DFT results

formula, space group, theory, remark, energy of formation [eV per atom]
Sc2HfO, P63/mmc, MACE-MPA-0 (machine-learned potential), -, -1.55
RbAg2TlSe2, C2/m, mBEEF, doubtful: it includes the strain energy of another functional's geometry, -0.53
Ba5Bi2O2, P4/mmm, HSE06, doubtful: it includes the strain energy of another functional's geometry, -1.80
CaCdC2O6, "R-3, #148", PBEsol, -, -1.87
CaSc2Pt3, "P4/mmm, #123", RPA@r²SCAN, -, -1.14
ordered W0.5Mo0.5S3, "P3m1, #156", PBEsol, -, -0.06
lead polonide, "F-43m, #216", HSE06, -, -0.14
LiGa3As2Se2, P-4m2, SCAN, doubtful: it includes the strain energy of another functional's geometry, -0.68
Sr3Ca3Si10, C2, HSE06, -, -0.33
LaZnIn, "P63mc, #186", HSE06, doubtful: it includes the strain energy of another functional's geometry, -0.61
Fe3AlSiGe, P4/mmm, RPA@r²SCAN, -, -0.17
NbMoCo, "P3m1, #156", RPA@PBEsol, doubtful: it includes the strain energy of another functional's geometry, 0.34